## MgZn7Se8 (F-43m), Ir on Mg's site, an ordered alloy
DD-RSH-CAM results
shortest Ir–Se bond length, q = +2: 2.36 angstrom
Ir displacement from the ideal lattice site, charge state +2: 0.08 angstrom
shortest Ir–Se bond length, q = +1: 2.39 angstrom
Ir displacement from the ideal lattice site, charge state +1: 0.04 angstrom
shortest Ir–Se bond length, q = 0: 2.49 angstrom
Ir displacement from the ideal lattice site, charge state 0: 0.00 angstrom

## θ-Al2O3, V_O–V_O complex, charge -1, spin 1/2, on the O site with 3 Al at a mean 1.83 Å and the O site with 3 Al at a mean 1.79 Å, about C1 symmetry, nucleus: Al with 3 O at 1.79 to 1.84 Å, 3.15 Å from the atom with the most spin
PBEsol on HSE06 geometries results
remark: the isotropic part lacks core polarization
²⁷Al isotropic hyperfine coupling constant: 288 MHz
²⁷Al anisotropic hyperfine constant b (A∥ = a + 2b): 12.0 MHz

## N diffusion along the coincidence interface of Cu(111) with N-terminated wurtzite AlN(000-1), matched at 13:9 surface cells, rotated by 13.9°, AlN strained by -2.2% and -2.2%
DFT-PBEsol results
remark: the same calculation in r2SCAN missed its lab check; an idealized interface; the cell's two interfaces act on each other across the thin layer
segregation energy referenced to the solute's lowest-energy site in bulk Cu (negative values favor segregation): -0.56 eV

## single adsorbed manganese atom on (110)-oriented copper strained 1.5% in biaxial tension
RPBE results
remark: not checked against measurements
Ed (hopping, easiest direction): 0.130 eV
adatom migration barrier for hopping in the second most favourable direction: 0.998 eV
exchange diffusion barrier with a surface atom: 0.145 eV

## hydroxyl-covered m-ZrO2(-111) bearing 4.5 bridging OH/nm², ordered monolayer of the aminosilane C10H17NSi (O-H* + R-SiMe2(NMe2) → O-SiMe2R* + HNMe2, R = phenyl), 2.25 molecules per nm², 1 per cell
rev-vdW-DF2 results
remark: this kind of calculation missed its lab check
monolayer thickness (top atom of the uncoated surface to top atom of the molecules, excluding H): 4.1 angstrom

## wurtzite ZnO, Si_Zn–V_O complex, net spin 1 μB at charge +3 and 0 μB at charge +2
HISS results
remark: one charge is never the lowest (negative U); the pair isn't bound at some charges; such values missed their lab check
relaxation energy in charge state +3, from the equilibrium geometry of charge state +2: 1.23 eV
S (q = +3, from the q = +2 geometry): 64
energy of the effective phonon mode at charge +3, 1D configuration coordinate for the +3/+2 transition: 17 meV
relaxation energy in charge state +2, from the equilibrium geometry of charge state +3: 1.08 eV
S (q = +2, from the q = +3 geometry): 42
energy of the effective phonon mode at charge +2, 1D configuration coordinate for the +3/+2 transition: 22 meV

## reaction Al(CH3)2(Cp)* → Al(CH3)(Cp)* + CH3* on Al-terminated Ni2Al3(10-11)
r²SCAN+rVV10//rev-vdW-DF2 results
remark: the same calculation in rev-vdW-DF2 missed its lab check; an adsorbate's ring lies on the surface, and has nearly left its metal
activation energy (Ea) relative to the adsorbed reactant state: 0.48 eV

## InGaZnO4 quenched into the amorphous state at 3 K ps⁻¹, O atom (neighbours Zn at 1.86 Å (which has 4 O), Ga at 1.88 Å (4 O), Ga at 2.00 Å (5 O); 3.58 Å from the defect) at an O vacancy with one H 2.3 Å away (charge -1; as H on metal; the missing O was bonded to 2 In and 1 Ga; the metals nearest to the vacant site are Ga at 1.4 Å, In at 1.8 Å, In at 2.2 Å, Ga at 3.3 Å and Zn at 3.5 Å)
DFT-r2SCAN results
remark: not checked against measurements; a learned potential made the glass; metals trap two of the electrons, and in HSE06 such forms are almost never as stable as charge +1; without the cell's charged background, about 0.2 eV higher per unit of positive charge; with the core hole its sign may differ
initial-state ΔBE(O 1s) vs. the O mean in the defect-free film: -0.53 eV
initial-state chemical shift of the O 1s XPS binding energy from the same atom's defect-free value: -1.09 eV

## selenium-doped In2O3 (Ia-3) with [Se_In] = 1.9×10²¹ cm⁻³ (6.25% of that sublattice), periodic array of neutral dopants, site beside 6 O, at the undoped r2SCAN lattice, site symmetry 1, no spin-orbit coupling
LAK on r²SCAN geometries results
remark: not checked against measurements; another form is close in energy, and other methods may prefer it
EF − EC: 1.264 eV

## amorphous GaZnO_x (Ga/Zn = 1/2), O atom (bonded to 1 Ga and 3 Zn; 2.99 Å from the defect) at interstitial H (charge -1; as a hydroxyl; nearest metals Zn at 2.2 Å, Zn at 2.4 Å, Zn at 2.4 Å, Zn at 2.5 Å and Zn at 2.6 Å)
HSE06 on r²SCAN geometries results
remark: such values missed their lab check; a learned potential made the glass; metals trap two of the electrons, and in HSE06 such forms are almost never as stable as charge +1; includes a lasting rearrangement of the glass
electric quadrupole coupling constant C_Q of the O-17 nucleus: -2.29 MHz

## reaction of adsorbed Al(CH3)3I with adsorbed ZrI3 to adsorbed Al(CH3)2I and adsorbed Zr(CH3)I3 on Al-terminated D0₂₃-ZrAl3(110)
RPBE//rev-vdW-DF2 results
remark: this method puts whole depositions too far uphill; an adsorbate has partly split
reaction energy at infinite separation of the adsorbed species: -0.25 eV

## InP (F-43m), Ge on In's site at the In core of the Lomer edge dislocation, Burgers vector 1/2⟨110⟩, line along ⟨110⟩, glide plane (001), core structure: 5/7 ring, one defect per 16.7 Å of line
HSE06 on r²SCAN geometries results
remark: the same calculation in r2SCAN missed its lab check in Si; includes the potential of a charged line, which depends on the cell; the crystal between the cell's cores is strongly sheared
segregation energy to the dislocation for charge state +1, sign chosen so that positive means attraction: 1.29 eV

## MoOCl3(ads) → MoOCl2(ads) + Cl(ads) on Mo(110) at a Cl precoverage of 8.0 nm⁻², 1.12 nm² cell
RPBE//rev-vdW-DF2 results
remark: the barrier may be too high, as the path starts above the reactants' lowest state
TS energy vs. gas-phase reactant: 2.43 eV
change in transition-state energy from the clean surface, with both energies relative to the gas: 5.43 eV

## amorphous InGaO_x (In/Ga = 1/5), Ga atom (bonded to 5 O; to 4 O without the defect; 3.76 Å from the defect) at an O vacancy (charge +2; the missing O was bonded to 1 In and 2 Ga; nearest metals Ga at 2.5 Å, In at 2.7 Å, In at 3.4 Å, Ga at 3.6 Å and Ga at 3.7 Å)
LAK on r²SCAN geometries results
remark: such values missed their lab check; a learned potential made the glass; includes a lasting rearrangement of the glass
nuclear quadrupole coupling constant C_Q of ⁷¹Ga: 17.5 MHz

## 2-atom Nb nucleus on an Al(111) substrate, lowest form found, unreacted with the surface
DFT-PBEsol results
remark: the same calculation in r2SCAN+rVV10 missed its lab check; the program warned about an electronic state
cohesive energy per atom of the adsorbed cluster, including its bonding to the surface, vs. free atoms (positive = bound): 5.73 eV

## β-Si3N4(0001) with 6.0 NH2 and 6.0 NH per nm², etch step (*N)2(*NH)Si(NH2) + HF(g) + HF(g) → (*N)2(*NH)SiF + HF(g) + NH3(g) (HF replacing NH2, with a second HF as the proton's relay), 1.50 nm² cell
transition-state theory on rev-vdW-DF2//r²SCAN+rVV10 results
remark: r2SCAN+rVV10 missed its lab check on barriers; a higher saddle may lie on the way; the saddle covers only a later part of the step
log10 of the rate coefficient in s⁻¹ for crossing the activation barrier from the adsorbed state, 25 °C: -7.4
log10 of the rate coefficient in s⁻¹ for crossing the activation barrier from the adsorbed state, 250 °C: 1.3
log10 of the rate coefficient in s⁻¹ for crossing the activation barrier from the adsorbed state, 600 °C: 5.9

## baddeleyite-type HfO2, Si_Hf–Sn_Hf complex, charge -1, spin 1/2, about C1 symmetry, nucleus: O with 3 Hf at 2.16 to 2.21 Å, 1 Sn at 2.28 Å and 1 O at 2.48 Å, 2.28 Å from the atom with the most spin
r²SCAN on HSE06 geometries results
remark: this charge is never the stable one
nuclear quadrupole coupling constant of ¹⁷O: -1.30 MHz
net spin within the atom's Voronoi cell: 0.121 electrons

## O vacancy near the o-Hf0.5Zr0.5O2(100)/a-SiO2 interface, 5.9 Å into the orthorhombic Hf0.5Zr0.5O2 from interface 1
TASK results
remark: one site in one model; the same calculation in HSE06 missed its lab check
position of the +2/+1 level above the valence-band top of orthorhombic Hf0.5Zr0.5O2: 3.18 eV
position of the +1/0 level above the valence-band top of orthorhombic Hf0.5Zr0.5O2: 3.70 eV
position of the 0/-1 level above the valence-band top of orthorhombic Hf0.5Zr0.5O2: 4.63 eV
position of the -1/-2 level above the valence-band top of orthorhombic Hf0.5Zr0.5O2: 4.66 eV

## interstitial H2 molecule in amorphous In-Ga-Zn oxide (In:Ga:Zn = 5:1:3), mean over sites beside voids
HISS + transition-state theory with r²SCAN prefactors results
remark: a learned potential made the glass; not checked against measurements
decimal logarithm of the lowest-barrier H2 hopping rate per second at 100 °C, charge 0: -2.7
decimal logarithm of the lowest-barrier H2 hopping rate per second at 250 °C, charge 0: 1.6
decimal logarithm of the lowest-barrier H2 hopping rate per second at 400 °C, charge 0: 4.0

## amorphous InZnO_x (In/Zn = 5/1), O atom (bonded to 3 In and 1 Zn; 3.91 Å from the defect) at an O vacancy holding one H (charge +1; as H on metal; the missing O was bonded to 4 In; nearest metals In at 2.0 Å, In at 2.4 Å, In at 2.4 Å, In at 2.9 Å and In at 3.4 Å)
HSE06 on r²SCAN geometries results
remark: such values missed their lab check; a learned potential made the glass
electric quadrupole coupling constant C_Q of the O-17 nucleus: 2.51 MHz

## bare Pd(111), surface Pd atom (bonded to 9 Pd, and to O of the adsorbate; level with the adsorbate-free surface's top heavy atom; one of 6 alike) beside reacted O3 (split into O2 (on Pd) and O (on Pd)), coverage 0.95 per nm²
PBEsol ΔSCF on r²SCAN+rVV10 geometries results
remark: other products may be lower
Pd 3d5/2 core-level binding energy relative to EF (calibrated against one experimental peak): 335.43 eV
ΔBE(Pd 3d5/2) vs. the substrate peak: 0.34 eV

## ferroelectric o-phase (Pca21) HfO2 (111) layer between two grounded Ru (0001) contacts, 6 cation planes thick, hcp Ru strained to fit the film, abrupt single-domain model, polarization counted from cubic fluorite, with 1/2 F added for each outermost cation at its top interface, polarized away from the top interface, at the interface that the polarization points away from
r²SCAN+rVV10 results
remark: not checked against measurements
surface density of contacts between the film's Hf and the electrode's Ru: 13.4 per nm²
min. contact length (film Hf to electrode Ru): 3.51 angstrom
average Hf–Ru contact length (Hf in the film, Ru in the electrode): 3.70 angstrom

## antiparallel ZnBr2/ZrSe2 heterobilayer (CdI2-type ZnBr2 on top) in AbC BaC stacking, sites lettered from the bottom, anions in capitals, strained to a common lattice
r²SCAN+rVV10 results
remark: not checked against measurements
energy measured from that of the AbC AcB stacking sequence: 9.44 meV per unit cell
spacing of the atomic planes bounding the van der Waals gap: 3.263 angstrom
potential step (top vacuum minus bottom vacuum): 57.6 mV
layer-breathing mode (LBM) frequency for rigid layers: 29.1 1/cm
electron transfer between the layers (positive when the upper layer gains electrons): -1.41 ×10¹² cm⁻²

## Pd2Al3 (P-3m1, no. 164), D513 structure, in shear on (10-11) along [-12-10], other stresses relaxed
DFT-r2SCAN results
remark: the indices depend on the axes' setting, which may be turned 180° about c from the usual one
lowest Christoffel eigenvalue ρv² over all propagation directions at 14% shear strain: 24.4 GPa
lowest Christoffel eigenvalue ρv² over all propagation directions at 21% shear strain: 9.6 GPa

## Ru deposition on an Ru(10-11) substrate by thermal ALD with sequential exposures to Ru(C(CH2)3)(CO)3 and O2, doses: 10 Pa for 2 s then 100 Pa for 10 s, with 5 s purges, tmm: trimethylenemethane
a mean-field microkinetic model on rev-vdW-DF2 (worse than guessing on published processes) results
remark: this model missed its lab check; the model has no sink for the precursor's carbon, so any that stays limits growth; saturation is unsure, as dense layers rebuild the surface; self-limited growth
net Ru gain per ALD cycle at a substrate temperature of 100 °C: 3.1 atoms/nm²
net Ru gain per ALD cycle at a substrate temperature of 200 °C: 3.7 atoms/nm²
net Ru gain per ALD cycle at a substrate temperature of 300 °C: 4.6 atoms/nm²
net Ru gain per ALD cycle at a substrate temperature of 400 °C: 5.8 atoms/nm²

## product complex of the gas-phase protolysis Ti(N(CH3)2)2Cl2 + CH3OH → Ti(N(CH3)2)(CH3O)Cl2 + HN(CH3)2, singlet
ωB97M-V//ωB97X-D3(BJ) results
remark: not checked against measurements
enthalpy relative to the separated reactants at 298 K: -116.1 kJ mol⁻¹

## In2O3 in the amorphous state, In atom (bonded to 6 O; 3.95 Å from the defect) at an O vacancy holding two H (charge 0; as two H on metals; the missing O was bonded to 4 In; nearest metals In at 2.1 Å, In at 2.2 Å, In at 2.4 Å, In at 2.9 Å and In at 3.9 Å)
DFT-r2SCAN results
remark: such values missed their lab check, which had only other elements; a learned potential made the glass
¹¹⁵In C_Q: -153 MHz
EFG tensor asymmetry: 0.75

## Al3Hf (I4/mmm, no. 139), freestanding 0.66 nm thick membrane with (001) surface orientation, made, D022 structure, 3 atomic layers, both faces Al-terminated
DFT-r2SCAN results
N(EF): 0.489 states/(eV atom)

## MoF dissociation (MoF* → Mo* + F*) on Mo3Si(110), Si terminated, at a F precoverage of 5.9 per nm², 1.35 nm² cell
rev-vdW-DF2 results
remark: this method missed its lab check on clean surfaces' barriers; the layer rearranges into a higher form than its reference, and a lower one may exist; the barrier may be too high, as the path starts above the reactants' lowest state
activation energy (Ea) relative to the adsorbed reactant state: 1.07 eV

## amorphous InGaO_x (In/Ga = 2/1), Ga atom (bonded to 4 O; to 5 O without the defect; 2.47 Å from the defect) at interstitial H (charge -1; as H on metal; nearest metals In at 1.8 Å, Ga at 2.5 Å, Ga at 2.8 Å, Ga at 2.9 Å and Ga at 3.0 Å)
DFT-r2SCAN results
remark: not checked against measurements; a learned potential made the glass; usually not the lowest form at this charge; includes a lasting rearrangement of the glass; without the cell's charged background, about 0.2 eV higher per unit of positive charge; with the core hole its sign may differ
initial-state ΔBE(Ga 1s) vs. the Ga mean in the defect-free film: 0.19 eV
initial-state chemical shift of the Ga 1s XPS binding energy from the same atom's defect-free value: 0.14 eV

## amorphous InZnO_x (In/Zn = 1/2), O atom (bonded to 4 Zn; 3.94 Å from the defect) at interstitial H (charge +1; as a hydroxyl; nearest metals Zn at 2.4 Å, Zn at 2.4 Å, Zn at 2.5 Å, Zn at 2.6 Å and In at 2.8 Å)
DFT-r2SCAN results
remark: not checked against measurements; a learned potential made the glass; without the cell's charged background, about 0.2 eV higher per unit of positive charge; with the core hole its sign may differ
initial-state ΔBE(O 1s) vs. the O mean in the defect-free film: -0.13 eV
initial-state chemical shift of the O 1s XPS binding energy from the same atom's defect-free value: 0.12 eV

## (100) surface of HfF4 with one extra HfF4 unit, reaction Hf* + 4 F* + 4 SiH4(g) → HfH4(g) + 4 SiH3F(g) at the added Hf atom (originally bonded to 6 F), 1.52 nm² cell
rev-vdW-DF2//r²SCAN+rVV10 results
remark: r2SCAN+rVV10 missed its lab check on which materials etch
overall reaction energy per removed atom: 6.40 eV